{"compound": "Cd7Si", "space_group": "P4/mmm, #123", "method": "r2SCAN meta-GGA", "remark": "doubtful", "D(E) averaged from about 0.2 eV below to about 0.2 eV above EF [states/eV per atom]": 0.367}